DFT results

| Formula | Symmetry | Case | Functional | Magnetic moment [μB per atom] |
|---|---|---|---|---|
| Fe2RuPb intermetallic | Fm-3m | at the lattice parameters of Fe2RuGa | DFT-LDA | 0.9 |
| Cr2OSI2 | Pmm2 | - | TPSS | 1.0 |